Calculated properties

Compound & Symmetry & Method & Result \\
\hline
TiFe2Cl6 & C2/m & r2SCAN+U+rVV10 & enthalpy of formation -1.44 eV per atom \\
WCd2MgO6 & C2 & r2SCANh & magnetic moment 0.00 μB/atom \\
Ga3V5 & I4/mcm & DFT (PBE) & calculated energy band gap 0.00 eV \\
Rh3Y2Si2 & Pbam & DFT (r2SCAN) & enthalpy of formation -1.02 eV per atom \\
In2SrP2 & P6_3/mmc & DFT (r2SCAN) & mass density 4.77 g cm⁻³; E_hull (compound itself excluded from the hull) -72 meV/atom; atomisation energy per atom 3.46 eV per atom \\
Co2USi2 & I4/mmm & DFT (r2SCAN) & highest magnetic moment on any atom 2.07 Bohr magnetons; net magnetization 0.06 T; Fermi-level spin polarization magnitude 14 % \\
FePbBa2O6 & P4mm & DFT (r2SCAN) & magnetic moment 0.00 μB/atom \\
BiAcBa2O6 & I4/m & hybrid DFT (HSE06) & magnetic moment 0.00 μB/atom \\